Q: What does r2SCAN+rVV10 give for the band of the O-H stretch of weakly hydrogen-bonded OH bonded to Si (one mode per cell) at the reacting site after the step O-H* + SiH3(NiPr2) → O-SiH3* + HNiPr2 on SiO2(101) (α-cristobalite, 4.9 single silanols/nm²) (1.6 nm² surface cell) (remark: such values missed their lab check in r2SCAN+rVV10; the product may have lower forms)?
A: The harmonic frequency ω is 3771 1/cm and the harmonic vibrational frequency upon H-to-D isotopic substitution is 2747 1/cm.

Task: estimate the rev-vdW-DF2 result for the band of the P-H stretch of PH2 bonded to Ge (one mode per cell) at the reacting site after the step PH3(g) → PH2* + H* (at the two atoms of one dimer (bare Ge and bare Ge)) on clean Si(001)-(2×1) surface (2.4 nm² surface cell) (remark: the product may have lower forms).
Answer: harmonic frequency ω 2243 1/cm

Q: What does r2SCAN+rVV10 give for the band of the Al-F stretch of F bonded to Al (the lower in wavenumber of 2 such; 9 modes per cell) on fluorinated α-Al2O3(1-102), with 8.2 terminal F and 8.2 bridging F per nm² (1.2 nm² surface cell) (remark: such values missed their lab check in r2SCAN+rVV10)?
A: The intensity-weighted ⟨ν̃_harm⟩ is 886 1/cm.

Task: estimate the r2SCAN result for C substituting for S (C(S)) in tungstenite (WS2) [#194] (2H polytype, at the measured lattice, charge 0, C3v symmetry, local vibrational mode: the highest of 2, 2-fold degenerate).
Answer: harmonic frequency ω 661 1/cm, harmonic vibrational wavenumber (fewer displacements, as in the comparison of functionals) 665 1/cm and ω_harm (¹²C → ¹³C at the defect's C) 636 1/cm

Q: What does PBEsol give for the band of the antisymmetric deformation of CH3 bonded to O (mixed with the antisymmetric deformation of CH3 bonded to C; 2 modes per cell) at the reacting site after the step N-H* + Hf(MeCp)2Me(OMe) → N-Hf(MeCp)2(OMe)* + CH4 on (0001) face of beta-Si3N4 carrying 6.0 NH2 sites and 6.0 NH sites per nm² (1.5 nm² surface cell) (remark: such values missed their lab check in r2SCAN+rVV10; the product may have lower forms)?
A: The intensity-weighted ⟨ν̃_harm⟩ is 1412 1/cm.

Q: What does HSE06 at r2SCAN's lattice give for Si substituting for Ga (Si(Ga)) in wurtzite GaN (charge +1, C3v symmetry, local vibrational mode: the 2nd highest of 5, mostly of atoms other than the defect's Si) (remark: may lie within the host's longitudinal optical band)?
A: The harmonic frequency ω is 776 1/cm.

Task: estimate the PBEsol result for the band of the skeletal bend at C bonded to two C and N (mixed with the Hf-N stretch of NH bonded to C and Hf; skeletal bend at Hf bonded to N and six O; the 4th highest in wavenumber of 4 such; one mode per cell) at the reacting site after the step OH* + aniline → NHPh* + H2O on hydroxylated (-111) surface of monoclinic HfO2 with 2.3 terminal OH/nm² and 2.3 bridging OH/nm² (1.3 nm² surface cell) (remark: such values missed their lab check in r2SCAN+rVV10; the product may have lower forms; less sure, as it couples to atoms that were held).
Answer: harmonic frequency ω 331 1/cm

Q: What does r2SCAN give for N on Te's site next to interstitial H in ZnTe [F-43m] (charge 0, C3v symmetry, local vibrational mode: the highest of 5, mainly a stretch of N-H)?
A: The harmonic frequency ω is 3347 1/cm, the harmonic frequency calculated in the 64-atom host supercell with one k-point is 3360 1/cm, the harmonic frequency with the defect's H replaced by D is 2443 1/cm and the localised-mode wavenumber in the harmonic approximation for ¹⁵N rather than ¹⁴N on the defect's N site is 3340 1/cm.

Task: estimate the r2SCAN+rVV10 result for a gain peak (mostly the antisymmetric C-H stretch of CH3 bonded to N; the higher in wavenumber of 2 such) in the infrared difference spectrum (after less before, reacting groups only, field normal to the surface, 20 cm-1 line width) of the step SiMe3(NMe2) → SiMe3* + NMe2* on bare AlN(10-10) (0.9 nm² surface cell) (remark: the product may have lower forms).
Answer: harmonic frequency ω 2978 1/cm

Task: estimate the rev-vdW-DF2 result for the band of the rock of CH2 bonded to C and N (mixed with the rock of CH3 bonded to C; the lower in wavenumber of 2 such; 2 modes per cell) at the reacting site after the step O-H* + Hf(NEtMe)4 → O-Hf(NEtMe)3* + HNEtMe on Ge(100)-(2×1) with 0.5 ML OH and 0.5 ML H (one of each on every dimer, OH all on one side of the row) (1.3 nm² surface cell) (remark: the product may have lower forms).
Answer: intensity-weighted ⟨ν̃_harm⟩ 774 1/cm

Task: estimate the rev-vdW-DF2 result for the band of the bend of CH bonded to three Si (2 modes per cell) at the reacting site before the step H* + H* → H2(g) (at an atom of a step's edge and the lower terrace's nearest (C-H and Si-H); with very narrow terraces) on H-terminated 4H-SiC(0001) with bilayer steps (2.6 nm² surface cell).
Answer: intensity-weighted ⟨ν̃_harm⟩ 947 1/cm

Q: What does RPBE at r2SCAN's lattice give for the vacancy-N pair (v(Sc)–N(O)) in bixbyite Sc2O3 (charge +2, C1 symmetry, local vibrational mode: the 2nd highest of 3, an asymmetric O-N-O stretch) (remark: its lab check passed, but had no case like this)?
A: The harmonic frequency ω is 1184 1/cm.

Q: What does RPBE at r2SCAN's lattice give for Ga on In's site next to N on O's site in bixbyite In2O3 [Ia-3] (charge -1, C1 symmetry, local vibrational mode: the only one) (remark: its lab check passed, but had no case like this)?
A: The harmonic frequency ω is 690 1/cm.

Q: What does ωB97X-D3(BJ) give for gaseous PtO2 (name: platinum dioxide)?
A: The harmonic vibrational frequency of mode 1 of 4 (ascending order) is 103 1/cm, the harmonic vibrational frequency of mode 2 of 4 (ascending order) is 103 1/cm, the harmonic vibrational frequency of mode 3 of 4 (ascending order) is 797 1/cm and the harmonic vibrational frequency of mode 4 of 4 (ascending order) is 1072 1/cm.

Task: estimate the r2SCAN result for interstitial Si in zinc-blende SiGe [F-43m] (an ordered alloy, charge +2, Td symmetry, local vibrational mode: the highest of 2 found about its light atoms, mostly of atoms other than the defect's Si, 3-fold degenerate) (remark: further local modes may be missing).
Answer: harmonic frequency ω 420 1/cm and harmonic frequency calculated in the 64-atom host supercell with one k-point 426 1/cm

Task: estimate the ωB97X-D3(BJ) result for gaseous ZrOF (name: fluorooxozirconium).
Answer: harmonic vibrational frequency of mode 1 of 3 (ascending order) 224 1/cm, harmonic vibrational frequency of mode 2 of 3 (ascending order) 644 1/cm and harmonic vibrational frequency of mode 3 of 3 (ascending order) 1003 1/cm

Q: What does RPBE at r2SCAN's lattice give for Si substituting for Ga (Si(Ga)) in beta-Ga2O3 [#12] (charge +1, at a 4-fold site of Ga, Cs symmetry, local vibrational mode: the 3rd highest of 4) (remark: its lab check passed, but had no case like this; may lie within the host's longitudinal optical band)?
A: The harmonic frequency ω is 845 1/cm.

Q: What does r2SCAN+rVV10 give for the band of the torsion of OH2 bonded to Zn (mixed with the bend of OH bonded to Zn; 4 modes per cell) on ZnO(10-10) (wurtzite, hydroxylated, terminal OH 3.0/nm², bridging OH 3.0/nm², H2O 3.0/nm²) (1.3 nm² surface cell) (remark: such values missed their lab check in r2SCAN+rVV10)?
A: The intensity-weighted ⟨ν̃_harm⟩ is 809 1/cm and the harmonic vibrational frequency upon H-to-D isotopic substitution is 582 1/cm.